DFT results

| crystal | space group | system | functional | remark | result |
|---|---|---|---|---|---|
| amorphous multicomponent oxide with In, Ga and Zn cations in a mole ratio of 3:2:1 | - | Ga atom (bonded to 6 O; 2.44 Å from the defect) at interstitial H (charge +1; as a hydroxyl; nearest metals Ga at 2.4 Å, In at 2.6 Å, Zn at 2.6 Å, Ga at 2.8 Å and In at 3.1 Å) | LAK on r2SCAN geometries | such values missed their lab check; a learned potential made the glass | ⁷¹Ga QCC (C_Q) 6.7 MHz |
| an isolated pair of neutral B and Na atoms | - | lowest electronic state found, spin-unrestricted | scalar-relativistic r2SCAN | - | net number of unpaired electrons at 0.05 Å 2; net number of unpaired electrons at 0.07 Å 2; net number of unpaired electrons at 0.1 Å 2; net number of unpaired electrons at 0.125 Å 2; net number of unpaired electrons at 0.15 Å 2; net number of unpaired electrons at 0.2 Å 2 |
| aqueous oxidation of the Si-As bond of SiH2(OH)-AsH2 (a cluster model of arsenic-doped silicon) by HO2⁻ | - | 3 additional explicit water molecules, 1 M etchant, stepwise oxidation | LC-ωPBE-D3(BJ)/SMD//B3LYP-D4 | this method missed its lab check | G_rel of the reactant complex (RC) at 25 °C, with the infinitely separated reactants set to zero -12.3 kJ mol⁻¹; ΔG of TS1 for Si-O bond formation at 25 °C with respect to the separate reactants 26.6 kJ mol⁻¹; ΔG of the adduct intermediate with respect to the separate reactants at 25 °C 1.6 kJ mol⁻¹; Gibbs energy at 25 °C of the 2nd TS (forming bond As–O, breaking bonds Si–As and O–O, one hydrogen transfer) minus that of the separated reactants 46.7 kJ mol⁻¹; ΔG_PC relative to isolated reactants (T = 25 °C) -377.0 kJ mol⁻¹ |
| polar dissociation of an isolated RuI(CO)2 molecule to Ru(CO)2⁺ and I⁻ by electron impact | - | - | r2SCAN-D4//ωB97X-D3(BJ) | not checked against measurements | minimum energy thermochemically required for the reaction at 0 K 7.54 eV |
| WC | P-6m2 | Mg migration by the interstitial mechanism | RPBE on r2SCAN geometries | not checked against measurements | activation energy for migration within the (001) plane 2.68 eV; upper bound on the 3D migration barrier 4.45 eV; solution energy at the highest saddle point, relative to bulk Mg 11.60 eV |
| conversion of adsorbed C2H2 and adsorbed oxygen into adsorbed CHC and adsorbed OH on Pt(111) | - | - | harmonic transition-state theory on RPBE//rev-vdW-DF2 | - | log10 of the forward reaction rate per site in s⁻¹ at unit coverages and 200 °C -0.8; log10 of the forward reaction rate per site in s⁻¹ at unit coverages and 300 °C 1.7; log10 of the forward reaction rate per site in s⁻¹ at unit coverages and 400 °C 3.4; 300 °C reverse rate constant per site at unit coverages, log10(k/s⁻¹) 6.7 |
| monoclinic InGaZnO4 | No. 10 | Rh_Ga, Ga and Zn ordered in rows, charge +1, spin 1/2, about Cs symmetry, nucleus: Ga with 5 O at 1.85 to 2.19 Å, 3.4 Å from the atom with the most spin, mean of 2 alike | PBEsol on HSE06 geometries | - | e²qQ/h for ⁶⁹Ga -11.9 MHz; spin-up minus spin-down electron count in the atom's Voronoi cell 0.012 electrons |
| uncovered (110) face of molybdenum | - | surface Mo atom (bonded to 10 Mo, and to C of the adsorbate; level with the adsorbate-free surface's top heavy atom; one of 5 alike) beside reacted GaMe3 (split into CH3Ga (on Mo) and 2 × CH3 (on Mo)), coverage = 0.89/nm2 | r2SCAN on r2SCAN+rVV10 geometries | other products may be lower | net Bader charge of the molybdenum atom in the ground state 0.14 e; net Bader charge of the core-ionized molybdenum atom, core-hole charge included -0.30 e; range of initial-state Mo 3d5/2 core-level shifts among like atoms (max − min) 0.08 eV |
| the reaction SiI3CH3* → CH3* + SiI3* on Si-terminated Mo3Si(110) | - | - | RPBE//rev-vdW-DF2 | not checked against measurements | Δ_rE for separately adsorbed species -0.31 eV |
| the gas-phase protolysis Rh(Me-amd)(CO)2 + HCl → RhCl(CO)2 + HMe-amd | - | HMe-amd: N,N'-dimethylacetamidine, Me-amd: N,N'-dimethylacetamidinate | PW6B95-D3(BJ)//ωB97X-D3(BJ) | the same calculation in ωB97M-V missed its lab check on activation energies; the saddle lies below the separated products | 298 K activation enthalpy for the singlet channel measured from the separated-reactant asymptote -18.4 kJ mol⁻¹ |
| amorphous Si3N4 with 4.3×10¹⁴ cm⁻² NH2 and 4.3×10¹⁴ cm⁻² NH | - | reaction N-H* + MoCl5 → N-MoCl4* + HCl at a full inhibitor layer of dichlorodimethylsilane (bound by SiMe2Cl2 + H* → SiC2H6Cl* + HCl; 2.6 per nm²), less one molecule per cell,, cell footprint 1.16 nm² | rev-vdW-DF2//r2SCAN+rVV10 | not checked against measurements; its edge-sharing tetrahedra may be unusually reactive; one patch of a glass that a learned potential made; the slab has a lower form | apparent barrier (transition state vs. separated reactants) 0.07 eV; E_a from the adsorbed state 1.12 eV; ΔE‡ shift of the TS level by the inhibitor (inhibited − uninhibited, best site on each) 0.91 eV; reaction energy from the separated reactants to the adsorbed products -0.92 eV; reaction energy between isolated reactants and isolated products -0.60 eV |
| the gas-phase dissociation IrF3Cl⁺ → IrF2Cl + F⁺ | - | - | ωB97M-V//ωB97X-D3(BJ) | not checked against measurements; a ground state's spin is unsure | dissociation energy at 0 K 9.35 eV |